DFT results

Ba2NdSbO6 (space group R-3, #148), N-for-O substitution by r²SCAN with HSE06 band edges (remark: 4f levels left out) => transition level ε(−/0) measured from the VBM 2.32 eV, transition level ε(−/0) measured down from the CBM 3.41 eV
AgCuZnSnTe4 (space group I-4), Tb on Ag's site by r²SCAN+rVV10 with HSE06 band edges (remark: further charges may be stable; 4f levels left out) => transition level ε(0/2+) measured from the VBM 0.22 eV, transition level ε(0/2+) measured down from the CBM 0.22 eV
BaLa2ZnO5 (space group I4/mcm, #140), H in an interstitial position by DFT-HSE06 => transition level ε(−/+) measured from the VBM 3.36 eV, transition level ε(−/+) measured down from the CBM 1.29 eV
boron nitride (space group F-43m, #216), Si–Mg defect pair (Si_B–Mg_B) by DFT-r2SCAN (remark: at or just beyond a band edge in HSE06) => transition level ε(2−/0) measured from the VBM 5.44 eV
Be2C (space group Fm-3m), V on Be's site by DFT-HSE06 => transition level ε(+/2+) measured from the VBM 0.31 eV, transition level ε(+/2+) measured down from the CBM 1.60 eV, transition level ε(0/+) measured from the VBM 1.45 eV, transition level ε(0/+) measured down from the CBM 0.47 eV
CaAlO(BO3) (space group Ccc2, #37), O vacancy defect, crystallographic site 8d, x/a = 0.15, y/b = 0.37, z/c = 0.73 by DFT-HSE06 (remark: further charges may be stable; From another starting structure this defect rearranged the whole cell, so a lower form exists, its energies are upper limits, and its levels may be wrong) => transition level ε(0/2+) measured from the VBM 3.56 eV, transition level ε(0/2+) measured down from the CBM 3.02 eV
ferroelectric LiTaO3 (space group R3c), interstitial Ta by DFT-HSE06 => transition level ε(4+/5+) measured from the VBM 4.11 eV, transition level ε(4+/5+) measured down from the CBM 1.29 eV, transition level ε(3+/4+) measured from the VBM 4.26 eV, transition level ε(3+/4+) measured down from the CBM 1.14 eV, transition level ε(+/3+) measured from the VBM 4.62 eV, transition level ε(+/3+) measured down from the CBM 0.79 eV
Sr2BiV3O11 (space group P-1, #2), F-for-O substitution, on the 2i (0.08, 0.26, 0.97) site by r²SCAN with HSE06 band edges => transition level ε(0/+) measured from the VBM 2.88 eV, transition level ε(0/+) measured down from the CBM 1.17 eV
Hf3TiO8 (space group I-42m), interstitial Hf by DD-RSH-CAM => transition level ε(3+/4+) measured from the VBM 4.07 eV, transition level ε(3+/4+) measured down from the CBM 2.21 eV
H-type La2Si2O7 (space group P-1), Zr on La's site, site 2i at 0.24 0.72 0.35 by DFT-HSE06 => transition level ε(0/+) measured from the VBM 4.90 eV, transition level ε(0/+) measured down from the CBM 1.98 eV, transition level ε(2−/0) measured from the VBM 5.90 eV, transition level ε(2−/0) measured down from the CBM 0.98 eV, transition level ε(3−/2−) measured from the VBM 6.44 eV, transition level ε(3−/2−) measured down from the CBM 0.44 eV
ErPO4 (space group I41/amd), F on O's site by r²SCAN with HSE06 band edges (remark: 4f levels left out) => transition level ε(−/+) measured from the VBM 4.74 eV, transition level ε(−/+) measured down from the CBM 3.35 eV
1T-SnSeS, S vacancy defect by DFT-HSE06 (remark: further charges may be stable) => transition level ε(0/2+) measured from the VBM 0.93 eV, transition level ε(0/2+) measured down from the CBM 0.70 eV